- diamond-cubic Ge (Fd-3m), vanadium (V, which isn't a vacancy) on Ge's site, at the measured lattice, charge -1, spin 1, about Td symmetry, nucleus: V with 4 Ge at 2.46 to 2.47 Å, part of the defect and with the most spin: PBEsol on HSE06 geometries (remark: transition-metal guests' couplings missed their lab check; the orbital term is left out, and may be large) A_iso(⁵¹V) -33.3 MHz, ⁵¹V anisotropic hyperfine coupling constant b (A∥ = A_iso + 2b) 0.00 MHz
- AlTi₂C (P6₃/mmc), vacancy-mediated Au diffusion, on the Al sublattice, in a pair with one Al vacancy: optB86b-vdW on r2SCAN geometries (remark: the same calculation in r2SCAN missed its lab check; diffusion in real samples may be far faster) Q with thermal equilibrium vacancies (relative to bulk Al) 3.68 eV
- gas-phase dissociative ionization e⁻ + Co(CO)(NO)(CNMe) → Co(CO)(CNMe)⁺ + NO + 2 e⁻, CNMe: methyl isocyanide: CCSD(T)//ωB97X-D3(BJ) (remark: not checked against measurements; a large triples correction) reaction threshold energy from thermochemistry at 0 K 7.83 eV
- α-cristobalite SiO2(101) with 4.9 single silanols per nm², band of the O-H stretch of hydrogen-bonded OH bonded to Si (one mode per cell) at the reacting site before the step O-HfCl3* + HCOOH → O-HfCl2(O2CH)* + HCl (earlier: HfCl4 binds at O-H and loses Cl as HCl), 1.6 nm² cell: DFT-PBEsol (remark: not checked against measurements) IR intensity per cell with the field normal to the surface 130 km/mol
- rock-salt MgO, complex of Na substituting for Mg and a Mg vacancy, charge +1, spin 2, about C2v symmetry, nucleus: O with 5 Mg at 2.06 to 2.09 Å, 3.04 Å from the atom with the most spin, mean of 2 alike: DD-PBE0 on HSE06 geometries ¹⁷O isotropic hyperfine coupling constant -5.67 MHz, anisotropic part b of the ¹⁷O hyperfine interaction (A∥ = a_iso + 2b) -4.36 MHz, ¹⁷O quadrupole coupling constant -1.28 MHz, Voronoi spin population of the atom 0.139 electrons
- wurtzite GaN, complex of Fe substituting for Ga and O substituting for N, charge +1, spin 5/2, about Cs symmetry, nucleus: Ga with 4 N at 1.94 to 1.96 Å, 3.18 Å from the atom with the most spin, mean of 2 alike: PBEsol on HSE06 geometries (remark: the isotropic part lacks core polarization) ⁶⁹Ga isotropic hyperfine coupling 10.2 MHz, Ga-69 dipolar hyperfine constant A_dip (A∥ = A_iso + 2A_dip) 1.48 MHz
- amorphous oxide with a metal composition of In:Ga:Zn = 3:1:2, Zn atom (bonded to 4 O; 2.84 Å from the defect) at interstitial H (charge +1; as a hydroxyl; nearest metals Zn at 2.3 Å, Zn at 2.5 Å, Zn at 2.8 Å, Ga at 3.1 Å and Zn at 3.1 Å): DFT-r2SCAN (remark: not checked against measurements; a learned potential made the glass; without the cell's charged background, about 0.2 eV higher per unit of positive charge; with the core hole its sign may differ) initial-state zinc 1s core-electron binding energy minus its mean value in the film without defects 0.02 eV, defect-induced initial-state shift in the Zn 1s binding energy of the same atom 0.10 eV
- β-Ga₂O₃, complex of Li substituting for Ga and a Li interstitial defect, charge 0, spin 1/2, on the Ga site with 4 O at a mean 1.84 Å, about C1 symmetry, nucleus: Ga with 4 O at 1.81 to 1.88 Å, 1.88 Å from the atom with the most spin: r2SCAN on HSE06 geometries (remark: a lower, rearranged state exists; the isotropic part lacks core polarization; in a test radical the isotropic part was over 25% off the all-electron value) ⁶⁹Ga isotropic hyperfine coupling -80.1 MHz, Ga-69 dipolar hyperfine constant A_dip (A∥ = A_iso + 2A_dip) 1.29 MHz